DFT results

Task: estimate the HSE06 result for triclinic RhClF8 (space group P-1, triclinic).
Answer: theoretical band gap 2.00 eV

Task: estimate the HSE06 result for monoclinic WTeO6 (space group P2_1/c, monoclinic).
Answer: theoretical band gap 3.34 eV

Task: estimate the HSE06 result for monoclinic Ca2CoNpO6 (space group P2_1/c, monoclinic).
Answer: theoretical band gap 3.09 eV

Q: What does HSE06 give for FeZn (space group I4/mmm)?
A: The theoretical band gap is 0.00 eV.